Calculated properties

AuNiSn (#129) (lattice fixed to that of CuNiSn) was studied in WC, where its DOS near E_F (about ±0.2 eV) equals 0.551 states/eV per atom. Within r2SCAN-L, ZrReS4 (#8) is found to have a DOS near E_F (about ±0.2 eV) of 0.269 states/eV per atom. CaZnSi2 (#166) (lattice fixed to that of CaZnGa2) was studied in HSE06, where its DOS near E_F (about ±0.2 eV) equals 0.384 states/eV per atom and its mean magnitude of the group velocity on the Fermi surface equals 6.616 10⁵ m/s. Within r2SCAN+rVV10, Fe3Co4Ge (P4/mmm) is found to have a DOS near E_F (about ±0.2 eV) of 0.271 states/eV per atom, a spin polarisation of the electronic states near the Fermi level of 13.82 % and a largest on-site spin moment of 3.153 μ_B. Within PBEsol, FeRh2In (#123) (at 6 gigapascals) is found to have a DOS near E_F (about ±0.2 eV) of 0.839 states/eV per atom, a mean magnitude of the group velocity on the Fermi surface of 2.287 10⁵ m/s, a spin polarisation of the electronic states near the Fermi level of -72.18 % and a largest on-site spin moment of 3.202 μ_B. Within PBEsol, Nb2Co (#140) (under biaxial strain of +3% in the (110) plane) is found to have a DOS near E_F (about ±0.2 eV) of 0.895 states/eV per atom, a total energy per atom referenced to zero strain of 19.55 meV per atom and a mean biaxial stress (tension positive) of 6.657 GPa. Within LDA, GeTe (Cmc21) (on the lattice of SiTe) is found to have a DOS near E_F (about ±0.2 eV) of 0.222 states/eV per atom and a mean magnitude of the group velocity on the Fermi surface of 3.292 10⁵ m/s. TiTa2Si2C5 (#156) was studied in r2SCAN-L, where its DOS near E_F (about ±0.2 eV) equals 0.342 states/eV per atom. selenium (#12) (at 1 gigapascals) was studied in rVV10, where its DOS near E_F (about ±0.2 eV) equals 0.571 states/eV per atom and its mean magnitude of the group velocity on the Fermi surface equals 6.322 10⁵ m/s. Within HSE06, Ti4IrCu3 (P4mm) is found to have a DOS near E_F (about ±0.2 eV) of 0.493 states/eV per atom. ZnAu2Sn (Fm-3m) (on the lattice of MgAu2Sn) was studied in r2SCAN+rVV10, where its DOS near E_F (about ±0.2 eV) equals 0.375 states/eV per atom and its mean magnitude of the group velocity on the Fermi surface equals 12.03 10⁵ m/s. cadmium oxide (#225) was studied in LDA, where its DOS near E_F (about ±0.2 eV) equals 0.225 states/eV per atom and its mean magnitude of the group velocity on the Fermi surface equals 2.299 10⁵ m/s. Within SOGGA11, VW (#227) is found to have a DOS near E_F (about ±0.2 eV) of 0.990 states/eV per atom, a mean magnitude of the group velocity on the Fermi surface of 4.733 10⁵ m/s and a ΔE relative to Cmmm of -18.23 meV per atom. Within PBEsol, MgY3C (#221) (uniaxial [110] strain of +1%) is found to have a DOS near E_F (about ±0.2 eV) of 1.381 states/eV per atom, a total energy per atom referenced to zero strain of 0.599 meV per atom and a σ (uniaxial, tension positive) of 0.893 GPa. MgCrBr6 (#148) was studied in r²SCAN, where its DOS near E_F (about ±0.2 eV) equals 0.604 states/eV per atom, its spin polarisation of the electronic states near the Fermi level equals 84.75 %, its Hill shear modulus equals 16.21 GPa, its Young's modulus E in the Hill approximation equals 41.49 GPa, its C11 equals 52.66 GPa and its C12 equals 17.36 GPa. NbNiCuAl (#186) was studied in vdW-DF3-opt1, where its DOS near E_F (about ±0.2 eV) equals 0.527 states/eV per atom. Within PBEsol, BaGaSiF (#129) (lattice fixed to that of BaAlSiF) (remark: doubtful) is found to have a DOS near E_F (about ±0.2 eV) of 0.113 states/eV per atom. RhCu2 (#164) was studied in r²SCAN, where its DOS near E_F (about ±0.2 eV) equals 0.822 states/eV per atom, its mean magnitude of the group velocity on the Fermi surface equals 3.766 10⁵ m/s, its Drude plasma energy ħω_p averaged over directions equals 6.795 eV, its basal-plane Drude plasma energy ħω_p equals 7.010 eV, its c-axis Drude plasma frequency equals 6.345 eV and its orientation-averaged ρλ product equals 7.044 10⁻¹⁶ Ω m². ordered Ta0.5Nb0.5Au (#123) (lattice fixed to that of TaNbPd2) was studied in HSE06, where its DOS near E_F (about ±0.2 eV) equals 0.517 states/eV per atom. Within MS2, Y3ScO (#221) is found to have a DOS near E_F (about ±0.2 eV) of 1.294 states/eV per atom. Y3Zr (#25) was studied in r²SCAN, where its DOS near E_F (about ±0.2 eV) equals 1.591 states/eV per atom, its mean magnitude of the group velocity on the Fermi surface equals 2.299 10⁵ m/s, its Drude plasma energy ħω_p averaged over directions equals 3.247 eV and its orientation-averaged ρλ product equals 14.28 10⁻¹⁶ Ω m². Ga2Al3N3As2 (#44) was studied in SCAN, where its DOS near E_F (about ±0.2 eV) equals 0.055 states/eV per atom. FePt2Ni (#123) was studied in LAK, where its DOS near E_F (about ±0.2 eV) equals 0.487 states/eV per atom, its mean magnitude of the group velocity on the Fermi surface equals 4.696 10⁵ m/s, its spin polarisation of the electronic states near the Fermi level equals -53.85 % and its largest on-site spin moment equals 3.519 μ_B. TiRh5 (#65) was studied in LDA, where its DOS near E_F (about ±0.2 eV) equals 1.042 states/eV per atom.